| crystal | symmetry | theory | remark | enthalpy of formation [eV atom⁻¹] |
|---|---|---|---|---|
| Cu2Si | P4/nmm, No. 129 | DFT (LDA) | doubtful: it includes the strain energy of another functional's geometry | 0.00 |
| Pt8SnGe | C2/m | rVV10 | doubtful: it includes the strain energy of another functional's geometry | -0.12 |
| Ti6Ni4InGa | I4/mmm | DFT (r2SCAN) | - | -0.34 |
| TaCu3S3Te | R3m, No. 160 | DFT (r2SCAN) | - | -0.64 |
| In3Ga2P2As3 | C2 | r²SCAN+D3(BJ)+SOC | - | -0.40 |
| BeZn2CdSe4 | P-42m | DFT (LDA) | doubtful: it includes the strain energy of another functional's geometry | -0.62 |
| GaHg2AgS4 | I-42m, No. 121 | r²SCAN+D3(BJ)+SOC | - | -0.49 |
| Pd3LiCa8 | P422, No. 89 | MACE-MPA-0 (machine-learned potential) | - | -0.41 |
| Al3In3As2Sb4 | P3m1, No. 156 | DFT (LDA) | - | -0.18 |
| InSbS2 | P4/mmm, No. 123 | PBEsol+D3(BJ) | - | -0.35 |
| Sn2Pb3S5 | R-3m, No. 166 | MS-B86bl | doubtful: it includes the strain energy of another functional's geometry | -0.37 |
| HfK2BrI5 | I4mm, No. 107 | DFT (r2SCAN) | - | -1.57 |